Crystal  Symmetry  Functional  Result
TiCrGeC  #164  r²SCAN  shortest Cr–C bond length 2.03 angstrom; shortest Ti–C bond length 2.11 angstrom; shortest Cr–Ge bond length 2.69 angstrom
NaV₂Cl₆  #12  r2SCAN+U  shortest V–Cl bond length 2.43 angstrom; shortest Na–Cl bond length 2.82 angstrom
TlAl₃S₅  #12  r²SCAN  shortest Al–S bond length 2.30 angstrom; shortest Tl–S bond length 3.13 angstrom
NiMn₂V₃(PO₄)₆  #146  r2SCAN+U  shortest P–O bond length 1.48 angstrom; shortest V–O bond length 1.84 angstrom; shortest Ni–O bond length 1.97 angstrom; shortest Mn–O bond length 2.15 angstrom
Hf3Mo2Ga3  P63/mcm  r²SCAN  minimum Mo–Mo interatomic distance 2.64 angstrom; shortest Hf–Ga bond length 2.73 angstrom
Ca₄SbS₂  #63  r2SCAN+rVV10  shortest Ca–S bond length 2.74 angstrom; shortest Ca–Sb bond length 3.11 angstrom
LaMnSe3  Pnma  r²SCAN  shortest Mn–Se bond length 2.53 angstrom; shortest La–Se bond length 3.11 angstrom
Sr₂Pd₆BiP  #59  r²SCAN  shortest Pd–P bond length 2.32 angstrom; shortest Pd–Bi bond length 2.68 angstrom; shortest Sr–Pd bond length 3.12 angstrom
Hf₂Pd₂Ag  #127  r²SCAN  shortest Hf–Pd bond length 2.69 angstrom; shortest Pd–Ag bond length 2.94 angstrom
Mn₃Ge₅  #118  r²SCAN  shortest Mn–Ge bond length 2.44 angstrom
Ba₂UTe₄  #55  r2SCAN+rVV10  shortest U–Te bond length 3.00 angstrom; shortest Ba–Te bond length 3.43 angstrom
Na2Cu2CrS4  Cm  r²SCAN  shortest Cu–S bond length 2.23 angstrom; shortest Cr–S bond length 2.31 angstrom; shortest Na–S bond length 2.85 angstrom
Mg₄Ag₂Ga₃  #12  r²SCAN  minimum Ga–Ga interatomic distance 2.65 angstrom; shortest Mg–Ga bond length 2.81 angstrom; shortest Ag–Ga bond length 2.86 angstrom
LiVO(PO₄)·2H₂O  #64  r2SCAN+U  shortest H–O bond length 0.97 angstrom; shortest P–O bond length 1.53 angstrom; shortest V–O bond length 1.58 angstrom; shortest Li–O bond length 2.01 angstrom
Mg3NbFe8  R3m  r²SCAN  minimum Fe–Fe interatomic distance 2.44 angstrom; shortest Mg–Fe bond length 2.86 angstrom; shortest Nb–Fe bond length 2.86 angstrom
Fr₂AmO₄  #139  r²SCAN  shortest Am–O bond length 1.87 angstrom; shortest Fr–O bond length 3.16 angstrom